Calculated properties

Formula; Symmetry; Case; observed; Theory; Remark; Result
Cu2MnHfF8; I-4; -; -; DFT-r2SCAN; -; maximum site-projected spin moment 4.650 μ_B
Ca2FeAl2O6; P1; -; -; DFT-r2SCAN; -; maximum site-projected spin moment 3.430 μ_B
NaMnPbO4; Cmcm; -; -; DFT-r2SCAN; -; maximum site-projected spin moment 1.760 μ_B
Y3Ni8B6; Fmmm; -; -; DFT-PBE; -; maximum site-projected spin moment 0.000 μ_B
KTiH3; Pm-3m; -; -; DFT-PBE; not the ground state; maximum site-projected spin moment 1.014 μ_B
Ca2FeP2O8; C2/m; -; -; PBE+U; -; maximum site-projected spin moment 3.750 μ_B
CoNiBr4; -; atomically thin sheet, +1.5% biaxial strain in its plane; -; LDA+U; -; maximum site-projected spin moment 2.651 μ_B
ScV2F11; I4/mcm; -; -; PBE+U; -; maximum site-projected spin moment 1.000 μ_B
VCl2; C2/m; -; -; r2SCAN0; -; maximum site-projected spin moment 2.509 μ_B
EuYIr2As4; Immm; -; -; PBE+U; -; maximum site-projected spin moment 6.680 μ_B
orthorhombic CaMnO3; -; spins ferromagnetic; CaMnO3 (perovskite, Pnma): ordered moment = 2.6 μB (for Mn, neutron diffraction); PBE0; -; maximum site-projected spin moment 2.909 μ_B
barium monoferrite (BaFe2S4); I4/m; +2% uniaxial strain along [100], other dimensions held; -; DFT-PBE; -; "maximum site-projected spin moment 2.617 μ_B; E(ε) − E(0) 0.960 meV per atom; tension-positive uniaxial stress 0.834 GPa"
MnBSbO5; P3_121; -; -; PBE+U; -; maximum site-projected spin moment 4.650 μ_B
GdScO3; Pnma; -; -; LAK; -; maximum site-projected spin moment 6.707 μ_B
CaMnF4; I4/mcm; -2.4% biaxial strain in the (001) plane; -; DFT-PBE; -; "maximum site-projected spin moment 4.164 μ_B; E(ε) − E(0) 6.884 meV per atom; average in-plane stress (tensile positive) -3.578 GPa"
TiRuFe2O6; R3; -; -; MS2; -; maximum site-projected spin moment 2.214 μ_B
CrNbS2O10; P4; +2% uniaxial strain along [100]; -; DFT-PBEsol; -; "maximum site-projected spin moment 2.480 μ_B; E(ε) − E(0) 2.807 meV per atom; tension-positive uniaxial stress 4.533 GPa"
Cr4S3Se3; R3; +1.6% uniaxial strain along [0001]; -; DFT-PBE; -; maximum site-projected spin moment 3.174 μ_B
MnBr2; -; atomically thin sheet; -; DFT-PBE; not the ground state; maximum site-projected spin moment 4.415 μ_B
VPtSSe3; Pm; -; -; r2SCAN+rVV10; -; maximum site-projected spin moment 1.284 μ_B
Sr2TiMnO6; P4/mmm; +2% uniaxial strain along [100]; -; DFT-PBEsol; not the ground state; "maximum site-projected spin moment 2.720 μ_B; E(ε) − E(0) 3.833 meV per atom; tension-positive uniaxial stress 5.137 GPa"
NaFeO2; C2/m; -; NaFeO2 (β, Pna21): ordered moment = 4.2 μB (for Fe, 290 K); DFT-PBEsol; -; maximum site-projected spin moment 3.630 μ_B
Zn2V3O8; P31c; -; -; PBE+U; -; maximum site-projected spin moment 1.030 μ_B
Cs6Cr2O7; P2_1/c; -; -; DFT-r2SCAN; -; maximum site-projected spin moment 1.800 μ_B